Relaxed structures from a DFT study of the reaction SiH(CH3)3* → Si(CH3)3* + H* on Mo(110) precovered with 8.0 Cl per nm²

They can include metastable forms and reference structures, such as a clean host or a free molecule. Learned potentials proposed many of the starting structures, and made any amorphous part.

A slab (Cl9Mo64), relaxed in rev-vdW-DF2 with the first 32 atoms held:
73
Lattice="10.9074 0 0 -3.6358 10.2836 0 0 0 25" pbc="T T F"
Mo 0 0 6
Mo 2.727 0 6
Mo 5.454 0 6
Mo 8.181 0 6
Mo -0.909 2.571 6
Mo 1.818 2.571 6
Mo 4.545 2.571 6
Mo 7.272 2.571 6
Mo -1.818 5.142 6
Mo 0.909 5.142 6
Mo 3.636 5.142 6
Mo 6.363 5.142 6
Mo -2.727 7.713 6
Mo 0 7.713 6
Mo 2.727 7.713 6
Mo 5.454 7.713 6
Mo 0.909 1.285 8.226
Mo 3.636 1.285 8.226
Mo 6.363 1.285 8.226
Mo 9.089 1.285 8.226
Mo 0 3.856 8.226
Mo 2.727 3.856 8.226
Mo 5.454 3.856 8.226
Mo 8.181 3.856 8.226
Mo -0.909 6.427 8.226
Mo 1.818 6.427 8.226
Mo 4.545 6.427 8.226
Mo 7.272 6.427 8.226
Mo -1.818 8.998 8.226
Mo 0.909 8.998 8.226
Mo 3.636 8.998 8.226
Mo 6.363 8.998 8.226
Mo 8.186 0.03 10.432
Mo 10.903 0.003 10.384
Mo 7.277 2.567 10.412
Mo 9.972 2.556 10.432
Mo 0.906 5.126 10.425
Mo 2.741 7.721 10.425
Mo 5.452 0.008 10.468
Mo 1.816 2.561 10.47
Mo 4.517 2.585 10.512
Mo 9.081 5.141 10.467
Mo 3.623 5.151 10.517
Mo 6.34 5.164 10.512
Mo -2.709 7.694 10.516
Mo 0.01 7.706 10.464
Mo 5.462 7.718 10.47
Mo -0.885 10.273 10.516
Mo 0.025 3.883 12.489
Mo 3.62 8.966 12.489
Mo 9.209 1.201 12.58
Mo 0.871 1.302 12.634
Mo 3.659 1.292 12.634
Mo 5.511 3.815 12.584
Mo 1.805 6.434 12.567
Mo 7.272 6.403 12.633
Mo 6.335 9.029 12.635
Mo -1.91 9.063 12.564
Mo 6.375 1.353 12.679
Mo 8.121 3.822 12.679
Mo -0.864 6.44 12.734
Mo 0.912 8.949 12.736
Mo 2.698 3.886 12.896
Mo 4.505 6.443 12.895
Cl 5.027 0.455 14.588
Cl 2.196 1.93 14.615
Cl 8.066 2.01 14.575
Cl 1.013 4.933 14.576
Cl 8.518 5.393 14.588
Cl 6.184 7.571 14.615
Cl 2.958 7.687 14.575
Cl -0.755 8.246 14.601
Cl 4.433 4.579 14.664
